Compound	Symmetry	Case	Functional	Result
Hf2ZrGa3	Cmmm	+0.75% biaxial strain in the (001) plane	GGA-PBEsol	volume per atom 18.0 A^3/atom
CaScGa	P4/nmm	-	vdW-DF3-opt2	E_f -0.43 eV per atom